- Bi₅Sb₃O₁₄ in No. 2: r2SCAN meta-GGA volume per atom 15.4 A^3/atom
- InBiTe₃ in No. 8: SevenNet-l3i5+D3(BJ) (machine-learned potential) (remark: doubtful) volume per atom 31.6 A^3/atom
- Sr₈N₄O in No. 216: vdW-DF-cx volume per atom 24.6 A^3/atom
- BSiGeAs in No. 81: r2SCAN meta-GGA volume per atom 17.0 A^3/atom
- FePtO3 in Cmmm: r2SCAN meta-GGA volume per atom 10.9 A^3/atom
- BiIn₂Pd₄Zr₄Sb in No. 82: HSE06 hybrid DFT volume per atom 21.5 A^3/atom
- GaSr₃O in No. 221: MACE-MPA-0 (machine-learned potential) volume per atom 27.1 A^3/atom
- Co₂LaSrO₅ in No. 123: SevenNet-l3i5 (machine-learned potential) volume per atom 13.2 A^3/atom
- Sn₄Au₂Cu in No. 2: r2SCAN meta-GGA volume per atom 22.5 A^3/atom
- AlCo₃Zr₂ in No. 194: r2SCAN meta-GGA volume per atom 14.2 A^3/atom
- Ga₂SbBi in No. 122: DFT (PBEsol) volume per atom 30.0 A^3/atom
- HgMgS₂ in No. 26: DFT (PBEsol) volume per atom 23.9 A^3/atom
- AuY₅Se₄ in No. 87: DFT (PBEsol) volume per atom 23.5 A^3/atom
- Mg4GaSn in P4/mmm: PET-OMat-S (machine-learned potential) volume per atom 24.7 A^3/atom
- Sc₄AsP₂S in No. 65: DFT (PBEsol) volume per atom 18.2 A^3/atom
- Rh₃LiNa₂S₆ in No. 148: HSE12s volume per atom 17.0 A^3/atom